First-principles data

Te substituting for Cl in BaH2O7Cl2 (C2/c) (1 in 4) was studied in DFT (r2SCAN), where its total spin magnetic moment of the cell equals 1 Bohr magnetons and its maximum local spin moment equals 0.211 Bohr magnetons.
A substitutional Sn impurity at the Sb site (SnSb) (site 3 of 3) in In2Al4As3Sb3 (P3m1) (1-in-12 replacement) was studied in r²SCAN+D3(BJ)-ATM (remark: doubtful: the moment doesn't fit the electron count, so bands are partly filled on this k-mesh), where its total spin magnetic moment of the cell equals 0.555 Bohr magnetons and its maximum local spin moment equals 0.089 Bohr magnetons.
Se substituting for Cl (6-fold site) in RbCl2 (I4/mmm) (1 in 20) was studied in DFT (r2SCAN), where its total spin magnetic moment of the cell equals 1 Bohr magnetons and its maximum local spin moment equals 0.398 Bohr magnetons.
A substitutional Au impurity at the Hg site (AuHg) in cinnabar-type HgO (1-in-12 replacement) was studied in rVV10, where its total spin magnetic moment of the cell equals 1 Bohr magnetons and its maximum local spin moment equals 0.284 Bohr magnetons.
A substitutional In impurity at the W site (InW) in wolframite-type MgWO4 (P2/c) (1-in-4 replacement) was studied in r²SCAN+rVV10, where its total spin magnetic moment of the cell equals 3 Bohr magnetons and its maximum local spin moment equals 0.793 Bohr magnetons.
A neutral Cs vacancy (site 2 of 2) in CsC (P31m) (36-atom cell) was studied in DFT-LDA (remark: doubtful), where its total spin magnetic moment of the cell equals 0.448 Bohr magnetons and its maximum local spin moment equals 0.018 Bohr magnetons.
Within DFT (r2SCAN), a substitutional Zn impurity at the Nb site (ZnNb) in Ba2LaNbO6 (C2/m) (1-in-4 replacement) (remark: doubtful) is found to have a total spin magnetic moment of the cell of 0.331 Bohr magnetons and a maximum local spin moment of 0.052 Bohr magnetons.
Within DFT (PBEsol), a neutral vacancy on the Tl sublattice (VTl) in TlSnCl3 (R3c) (30-atom supercell) (remark: doubtful: the moment doesn't fit the electron count, so bands are partly filled on this k-mesh) is found to have a total spin magnetic moment of the cell of 0.556 Bohr magnetons and a maximum local spin moment of 0.107 Bohr magnetons.